Calculated properties

We ran RPBE on rescaled PBEsol geometries on the (110) facet of CoSi2 (CaF2 type, unreconstructed, vicinal of (111), intact Si-Co-Si terrace layer, 3rd lowest-energy edge (PBEsol, midpoint μ), min. CN = 4 at Co, ΔN_Si = −1 per period vs. bulk + terraces) (remark: not checked against measurements) and found that its surface formation energy (chemical potentials midway between the pure elements' limits) is 2.12 J m-2.
We ran PBEsol (partly with r2SCAN force constants) + T-matrix and Boltzmann transport on Ca on Mg's site in MgO (Fm-3m) (neutral, 1e20 defects/cm³) (remark: the same calculation in r2SCAN missed its lab check) and found that its relative reduction in κ_ph (300 K) is 11 % and its increase in inverse thermal conductivity at 300 K is 2.4 m K/kW.
We ran r2SCAN-D4//ωB97X-D3(BJ) on the gas-phase dissociation GaMe(OMe) → Ga(OMe) + CH3 (remark: not checked against measurements) and found that its bond dissociation energy D_0 is 0.90 eV.
We ran rev-vdW-DF2 on CH/Mo(111) (simulation cell of 1.2 nm² in the surface plane) (remark: at best metastable in rev-vdW-DF2; lies above a mixture of thinner and denser layers in rev-vdW-DF2) and found that its average formation energy per adsorbate at a coverage of 6.7 nm⁻², relative to gas-phase CH4 and H2 is 0.54 eV.
When the reaction Co* + Cl* + CH4(g) → Co(CH3)* + HCl(g) at a top Co atom (originally bonded to 5 Cl) on (10-14) CoCl2 surface (lateral cell area of 1.49 nm²) is calculated with HSE06-D3(BJ)//r2SCAN+rVV10 (remark: not checked against measurements; another spin state is close in energy), the ΔE_uptake of the ligand is 2.55 eV.
We ran CCSD(T)//ωB97X-D3(BJ) on the gas-phase dissociative ionization e⁻ + C3F6 → CF3CFCF + F⁺ + 2 e⁻ (parent molecule: hexafluoropropene) and found that its 0 K thermochemical threshold energy is 22.72 eV.
We ran PBEsol on rescaled r2SCAN geometries on the Ti-H pair (Ti on Al's site and interstitial H) in Al (Fm-3m) (108-site supercell, 3.42 Å apart, sharing 2 host neighbours, H beside 4 Al) (remark: not checked against measurements; takes r2SCAN's k-mesh correction, which is too large for this functional; may not be converged with the k-mesh) and found that its E_bind (> 0 attractive, < 0 repulsive) is 0.023 eV.
When the gas-phase reaction RuCp2 + SiH(OSiH3)3 → RuHCp + Si(OSiH3)3(cyclo[CHCHCHCHCH]) (second reactant: a molecular model of a hydride; surface modeled: silica) is calculated with ωB97X-D3(BJ), the Ru-H distance (new bond, first product) is 1.66 Å, the Ru-H Mayer BO (bond formed, product 1) is 0.91, the q_Hirshfeld(Ru) in product 1 is 0.30 e, the newly formed Si–C bond distance in product 2 is 1.87 Å, the Mayer bond order of the new Si-C bond in the second product is 0.98 and the reaction-site Si charge in product 2 (Hirshfeld partitioning) is 0.56 e.
We ran optB88-vdW//rev-vdW-DF2 on the reaction SiHF3* → SiHF2* + F* on Si-terminated tetragonal MoSi2(112) (remark: not checked against measurements) and found that its surface reaction energy ΔE, each adsorbate in its own cell is -0.81 eV.
We ran r2SCAN meta-GGA on near-interfacial V_O in an amorphous SiO2/InGaZnO4 bilayer, both layers amorphous (5.5 Å into the amorphous SiO2 from interface 1, total charge +1, reaction: among the atoms of Si-H-Si, a step that breaks O-Si and Si-H and forms In-O, O-H and Si-Si) (remark: one path at one site in one model; a more direct path may be much lower; not checked against measurements) and found that its E_TS − E_IS is 5.15 eV and its energy of the transition state relative to the final state is 3.62 eV.
We ran HSE06 on r2SCAN geometries on an O atom (bonded to 3 Ga; 3.91 Å from the defect) at interstitial H (charge +1; as a hydroxyl; nearest metals Ga at 2.4 Å, Ga at 2.5 Å, Ga at 2.6 Å, Ga at 2.7 Å and Ga at 3.2 Å) in glassy Ga2O3 (remark: such values missed their lab check; a learned potential made the glass) and found that its ¹⁷O C_Q is 5.13 MHz.
We ran r2SCAN+rVV10 on polar orthorhombic (Pca21) ZrO2 with Ti on 6.25% of the cation sites ((111) film at -3% biaxial strain, one quasi-random Zr30Ti2O64 cell) and found that its V/N_cation is 32.39 Å3, its average polar anion displacement relative to the fluorite structure is 0.314 Å and its mean biaxial stress (tension positive) is -12.9 GPa.